{"compound": "CH2CO on Ni(111)", "method": "rev-vdW-DF2", "shortest bond from adsorbate C to surface Ni [Å]": 1.90, "shortest bond from adsorbate O to surface Ni [Å]": 1.99, "longest C-H bond length within the adsorbate [Å]": 1.12, "C-C bond length within the adsorbate [Å]": 1.44, "C-O bond length within the adsorbate [Å]": 1.27}